compound	symmetry	method	nearest neighbours (Zr–C) [Å]	nearest neighbours (Zr–Zn) [Å]
Zr3ZnC2	P63/mmc	r²SCAN	2.26	3.01